Computed values

ordered In0.25Ga0.75P0.75As0.25 (space group No. 160), on the lattice of InGa3P3Sb; GW (G0W0 from r²SCAN); calculated smallest direct gap: 0.835 eV
In4NSbAs2 (space group No. 6); r²SCAN; density of states within about 0.4 eV of the Fermi level: 0.098 states/eV per atom; highest zone-centre vibration of the computed cell: 471.0 cm⁻¹; energy of mixing from In4NAs3 and In4NSb3 in the Pmm2 structure: 20.93 meV/atom
La4NiPt3Si4 (space group No. 5), at 1.5 GPa; HSE06; density of states within about 0.4 eV of the Fermi level: 0.506 states/eV per atom
TiAg2 (space group I4/mmm); HSE06 (remark: doubtful: it includes the strain energy of another functional's geometry); energy relative to the P4/nmm structure: 91.20 meV/atom